Computed values

Q: What does r²SCAN+rVV10 give for ClPbSTl (space group P-1)?
A: The net magnetic moment is 0.00 μB per atom.